BEEF-vdW on rescaled rev-vdW-DF2 geometries run on W_Co in CoSi(100) (Co/Si-terminated, site depth 3.0 Å) (remark: the same calculation in rev-vdW-DF2 missed its lab check on pure metals) finished: segregation energy (from the like site 4.3 Å deep, negative if this site is favored) = -0.24 eV
PBEsol on r2SCAN geometries run on Au (space group Fm-3m), Ga on Au's site at the top of the slip by 1/6[11-2] on (111) (remark: not checked against measurements) finished: segregation energy (on the site nearest the fault plane, negative if bound) = -0.060 eV
r2SCAN+rVV10 on rescaled rev-vdW-DF2 geometries run on Ru in place of one Co atom 0.7 Å below the Si-terminated CoSi2(111) surface (remark: the same calculation in rev-vdW-DF2 missed its lab check on pure metals; the thin clean slab is slightly more stable with its upper planes slid; reference state: a whole plane shifted sideways, so it may depend on the slab's size) finished: segregation energy (from the like site 3.8 Å deep, negative if this site is favored) = -0.38 eV
RPBE on rescaled rev-vdW-DF2 geometries run on Mo-substituted IrSi(011) (Si-terminated, one Si → Mo, site depth 1.5 Å), indexed with b < a < c (remark: the same calculation in rev-vdW-DF2 missed its lab check on pure metals; a whole plane shifted sideways, so it may depend on the slab's size; reference state: a whole plane shifted sideways, so it may depend on the slab's size) finished: segregation energy (from the like site 4.5 Å deep, negative if this site is favored) = -0.04 eV
rev-vdW-DF2 run on Ni in place of one Pt atom 2.3 Å below the Pt(111) surface (remark: this method missed its lab check on pure metals; magnetic, but relaxed without spin; reference state: magnetic, but relaxed without spin) finished: segregation energy (from the like site 4.6 Å deep, negative if this site is favored) = -0.03 eV
DFT (r2SCAN) run on hexagonal AlN (space group No. 186), Te_N at the (10-10) IDB* inversion domain boundary, charge state +1 (remark: not checked against measurements) finished: segregation energy (on the site nearest the fault plane, negative if bound) = 0.178 eV, segregation energy (on the lowest site near the fault, negative if bound) = -0.115 eV
r2SCAN+rVV10 on rescaled rev-vdW-DF2 geometries run on B substituting for one Mo atom at a depth of 1.7 Å in Si-terminated hexagonal MoSi2(10-11), off-site relaxation of B (remark: the same calculation in rev-vdW-DF2 missed its lab check on pure metals; reference state: metastable, as the impurity lies lower away from the site) finished: segregation energy (from the like site 4.6 Å deep, negative if this site is favored) = -2.24 eV
RPBE on r2SCAN geometries run on cubic Cu (space group No. 225), Ru substituting for Cu at an intrinsic stacking fault (ISF) on (111) (remark: not checked against measurements) finished: segregation energy (on the site nearest the fault plane, negative if bound) = 0.037 eV, segregation energy (on the lowest site near the fault, negative if bound) = -0.009 eV
r2SCAN (VASP) run on Ge (space group Fd-3m), interstitial Ar at the coherent twin boundary on (111), charge 0 (remark: not checked against measurements) finished: segregation energy (on the lowest site in the fault, negative if bound) = -1.453 eV
PBEsol on r2SCAN geometries run on cubic Mo (space group No. 229), substitutional Ti on the Mo site at the maximum of the generalized stacking fault energy (GSFE) curve for 1/2[11-1] slip on the (112) plane (remark: not checked against measurements) finished: segregation energy (on the site nearest the fault plane, negative if bound) = 0.148 eV, segregation energy (on the lowest site near the fault, negative if bound) = 0.117 eV
PBEsol on rescaled r2SCAN geometries (VASP) run on InAs (space group F-43m), O on As's site at the intrinsic stacking fault on (111), charge +1 (remark: not checked against measurements; uncertain by about 0.005 eV from the potential step across the fault) finished: segregation energy (on the site nearest the fault plane, negative if bound, from the side of the polar fault on which the guest's energy is lower) = -0.005 eV, segregation energy (on the lowest site near the fault, negative if bound, from the side of the polar fault on which the guest's energy is lower) = -0.018 eV
RPBE on r2SCAN geometries run on hexagonal Ru (space group No. 194), substitutional Ir on the Ru site at the maximum of the generalized stacking fault energy (GSFE) curve for 1/3[-12-10] slip on the (10-10) plane (remark: not checked against measurements; the reference site may not be converged) finished: segregation energy (on the site nearest the fault plane, negative if bound) = -0.010 eV